{"compound": "H3O⁺-mediated hydrolytic rupture of the Mo–N bond of the oxidized molybdenum nitride surface model MoO2(OH)-NHMoO2OH in aqueous acid", "system": "3 further explicit waters, etchant at 1 mol/L, hydrolysis", "method": "LC-ωPBE-D3(BJ)/SMD//B3LYP-D4", "remark": "this method missed its lab check; the change with temperature is unreliable; the metal has fewer neighbors than in many solids, so may react far more easily than its film; the metal may hold too few waters; ωB97M-V's barriers on metals are below measured ones; forms with a further bridge, which can be much lower, were left out", "log₁₀(k_TST/s⁻¹) per bond (80 °C, [etchant] = 1 M)": 7.3, "log₁₀(k_TST/s⁻¹) per bond (160 °C, [etchant] = 1 M)": 7.1}
{"compound": "the aqueous cleavage of the Al-P bond of Al(OH)2(H2O)-PH2 (a cluster model of AlP) by acid hydrolysis with H3O⁺", "system": "3 further explicit waters, etchant at 1 mol/L, hydrolysis", "method": "LC-ωPBE-D3(BJ)/SMD//B3LYP-D4", "remark": "this method missed its lab check; the change with temperature is unreliable; the metal has fewer neighbors than in many solids, so may react far more easily than its film; the metal may hold too few waters; ωB97M-V's barriers on metals are below measured ones", "log₁₀(k_TST/s⁻¹) per bond (80 °C, [etchant] = 1 M)": 7.6, "log₁₀(k_TST/s⁻¹) per bond (160 °C, [etchant] = 1 M)": 6.6}
{"compound": "the aqueous cleavage of the In-O bond of In(OH)2(H2O)-OIn(OH)2(H2O) (a cluster model of In2O3) by Cl⁻", "system": "3 further explicit waters, etchant at 1 mol/L, a path on which the metal first binds the new group", "method": "LC-ωPBE-D3(BJ)/SMD//B3LYP-D4", "remark": "this method missed its lab check; the change with temperature is unreliable; the metal has fewer neighbors than in many solids, so may react far more easily than its film; the metal may hold too few waters; ωB97M-V's barriers on metals are below measured ones; forms with a further bridge, which can be much lower, were left out", "log₁₀(k_TST/s⁻¹) per bond (80 °C, [etchant] = 1 M)": 6.5}
{"compound": "Ge–Si bond cleavage in GeH2F-SiH3 (a cluster model of SiGe) by OH⁻ in aqueous solution", "system": "3 further explicit waters, etchant at 1 mol/L, associative path", "method": "PBE0-D3(BJ)/SMD//B3LYP-D4", "remark": "this method missed its lab check; the change with temperature is unreliable; ωB97M-V's barriers for Ge and SiGe are far above those from measured etch rates", "log₁₀(k_TST/s⁻¹) per bond (80 °C, [etchant] = 1 M)": -1.3}
{"compound": "aqueous Si-Si cleavage reaction between HF and the Si(SiH3)(OH)2-SiH3 cluster model of silicon", "system": "no further explicit waters, etchant at 1 mol/L, direct path with no adduct", "method": "r2SCAN-D4/SMD//B3LYP-D4", "remark": "this method missed its lab check; the change with temperature is unreliable", "log₁₀(k_TST/s⁻¹) per bond (80 °C, [etchant] = 1 M)": -7.7}
{"compound": "aqueous cleavage of the Si-O bond of Si(OSiH3)2(CH3)-OSiH3 (a cluster model of a low-k organosilicate) by water (helped by F⁻)", "system": "3 further explicit waters, etchant at 1 mol/L, associative path", "method": "LC-ωPBE-D3(BJ)/SMD//B3LYP-D4", "remark": "this method missed its lab check; the change with temperature is unreliable", "log₁₀(k_TST/s⁻¹) per bond (80 °C, [etchant] = 1 M)": -3.0}